Computed values

Hf2Ti2Cr3N7 (R3m), at 6 GPa by PBEsol+DMFT -> maximum PM-phase persistent d-shell moment 1.852 Bohr magnetons, maximum instantaneous local moment of a d shell 2.404 Bohr magnetons
ZrAgPb (I4/mmm) by r2SCAN -> atomic volume 22.2 Å3/atom
tetragonal Co4InNi5 (P4/mmm) by PBEsol -> E_form 0.12 eV per atom
Mg5HgS4Se2 (P3m1), -4.5% biaxial strain in the (11-20) plane by LDA -> hole effective mass (harmonic mean over directions) 0.487 m_e
Fe2Ni (P-3m1) by EAM (force field) -> atomic volume 11.0 Å3/atom
CdBAsO5 (P3121) by PBEsol -> atomic volume 11.2 Å3/atom
tetragonal Au2S4SiZn (I-4) by PBEsol -> density 6.418 g/cm³, mean nearest-neighbour (NN) spacing 2.254 Å, unit-cell parameter a 5.522 Å, unit-cell edge length c 10.45 Å, mean bond length between the Au site and its 4 nearest neighbours 2.472 Å
tetragonal Co5MgZr4 (P4/mmm) by EAM (force field) -> elastic tensor component C44 71.19 GPa, Poisson's ratio (Hill) 0.349, polycrystalline longitudinal sound velocity 4.907 km/s, aggregate shear-wave velocity V_S 2.365 km/s, θ_D from elastic constants 312.3 K